- MgCd3ZnS3Se2 (Cm): sX-LDA (remark: doubtful: it includes the strain energy of another functional's geometry) formation energy referenced to the Cm phases of Cd4ZnS3Se2 and Mg4ZnS3Se2 5.643 meV per atom